- gaseous WCl5(OH2)⁺, singlet, cation of: aquapentachlorotungsten: ωB97X-D3(BJ) (remark: a structure keeps a stray imaginary mode) maximum Cl-W-O angle 180 degrees
- gaseous WCl5(OEt)⁺, doublet, cation of: pentachloro(ethoxo)tungsten: ωB97X-D3(BJ) (remark: the ion is at best metastable) maximum Cl-W-O angle 168 degrees